DFT results

ZnGa2Se4(100)/AlInP2(001) [zincblende (100)] heterointerface by r2SCAN+rVV10 with HSE06 band edges → VBO (ZnGa2Se4 − AlInP2) -0.23 eV, CBO (ZnGa2Se4 − AlInP2) 0.01 eV
Sr2Ge(100)/ZnWO4(010) heterointerface by r2SCAN+rVV10 with HSE06 band edges → VBO (Sr2Ge − ZnWO4) 3.95 eV, CBO (Sr2Ge − ZnWO4) 0.39 eV
CaMoO4(001)/GeS(001) heterointerface by r2SCAN+rVV10 with HSE06 band edges → VBO (CaMoO4 − GeS) -3.05 eV, CBO (CaMoO4 − GeS) 0.08 eV
ScVO4(101)/Ga2AsP(001) [zincblende (100)] heterointerface by r2SCAN+rVV10 with HSE06 band edges → VBO (ScVO4 − Ga2AsP) -3.52 eV, CBO (ScVO4 − Ga2AsP) -1.14 eV